Calculated properties

formula & symmetry & case & theory & remark & result \\
\hline
orthorhombic Ca₂Ti₂S₃O₃ & Fmm2 & - & r2SCAN & doubtful & average electron effective mass 0.60 m0 \\
orthorhombic Ge₂SSe & Pmc2₁ & 2D form, 2L & HSE06@PBE & doubtful & electron affinity (EA) 3.3 eV \\
MgCdSeTe & Cc & (010) surface, 13.2 Å film & r2SCAN+D3(BJ)-ATM & - & E_vac − E_VBM 6.0 eV \\
rhombohedral MnFe₂Ni₂ intermetallic & R-3m & - & PBEsol+SOC & - & DOS near EF (about ±0.2 eV) 1.146 states/eV per atom; largest local spin magnetic moment μ_spin 3.005 μB; maximum absolute local orbital moment 0.051 μB \\
Rh10GeAs4 & C2/m & Co substituting for Rh (site 4 of 5), 1 in 30 & r2SCAN & - & cell length a 6.961 Å; b lattice parameter 4.018 Å; lattice parameter c 16.57 Å; average nearest-neighbor distance at the 4-coordinate dopant site 2.411 Å; relative variation of the volume per atom -0.488 % \\
monoclinic Li₅CuO₄ (lithium copper oxide) & C2/m & substitutional cadmium on the copper site (CdCu), site fraction 1/7 & BEEF-vdW & - & net spin magnetic moment per cell 0.999 μB; largest local spin magnetic moment μ_spin 0.165 μB \\
monoclinic Sn₇Si₅ (tin silicide) & Cm & - & r2SCAN & - & ΔHf 0.2 eV/atom \\
trigonal Hf₂Zr₂TiSe₁₀ (hafnium zirconium titanium selenide) & P3m1 & neutral selenium monovacancy (VSe) (site 10 of 10), relative to the pure elements, supercell of 45 atoms & SevenNet-0+D3(BJ) (machine-learned potential) & - & E_f 3.2 eV \\
orthorhombic La₂HfO₅ (lanthanum hafnium oxide) & Cmcm & - & HSE06 & - & cell length a 4.194 Å; b lattice parameter 11.97 Å; lattice parameter c 11.15 Å \\
orthorhombic Ru₆TaMo₅Ni₄ intermetallic & Fmm2 & - & HSE06 & doubtful: it includes the strain energy of another functional's geometry & ΔHf 0.1 eV/atom \\
Cu3AsS4 & I-42m & Ga substituting for Cu (site 1 of 2), 1 in 12 & r2SCAN & - & cell length a 5.318 Å; lattice parameter c 10.54 Å; average nearest-neighbor distance at the 4-coordinate dopant site 2.277 Å; relative variation of the volume per atom 2.836 % \\
hexagonal CrIr₂ intermetallic & P-62m & neutral iridium monovacancy (VIr) (12-fold site), cell size N_atoms = 27 & r2SCAN & - & mean radial shift ⟨Δr⟩ of the defect's first neighbours (negative if inward) -0.038 Å; maximum host-atom displacement 0.096 Å \\
tetragonal CoNi₃Cu₂ intermetallic & P4mm & (110) surface, 7.0 Å thick film & LDA & doubtful: it includes the strain energy of another functional's geometry & surface energy per unit area 2.9 J/m^2 \\
monoclinic Na₄GaI₅ (sodium gallium iodide) & C2/m & (100) surface, 6.6 Å thick film & HSE06 & - & average nearest-neighbor distance ⟨dNN⟩ 2.993 Å; vertical distance between the film's topmost and bottommost nuclei 4.993 Å; shortest interatomic distance 2.942 Å \\
monoclinic TaNi₄Ga intermetallic & C2/m & (100) surface, 6.4 Å thick film & HISS & doubtful: it includes the strain energy of another functional's geometry & surface energy per unit area 2.0 J/m^2 \\
cubic TiIrCuAl intermetallic & F-43m & neutral copper monovacancy (VCu), relative to the pure elements, supercell of 32 atoms & mBEEF & doubtful: it includes the strain energy of another functional's geometry & E_f 0.6 eV \\